transition-state theory on rev-vdW-DF2//r2SCAN+rVV10 run on (101) face of α-cristobalite (SiO2) bearing 4.9 single silanol groups per square nanometer, reaction O-H* + Ru(EtCp)2 → O-Ru(EtCp)* + EtCpH (Ru(EtCp)2 = bis(ethylcyclopentadienyl)ruthenium) at a full inhibitor layer of (dimethylamino)trimethylsilane (bound by SiMe3(NMe2) + H* → SiC3H9* + C2H7N; 2.5 per nm²), less one molecule per cell,, 1.63 nm² periodic slab, gas held at 10 Pa (remark: not checked against measurements; the separated products may be too high; with estimated vibrations) finished: Arrhenius activation energy of desorption of the gaseous product (250 °C) = 1.05 eV, log10 of the rate constant of desorption of the gaseous product in s⁻¹ (250 °C) = 7.6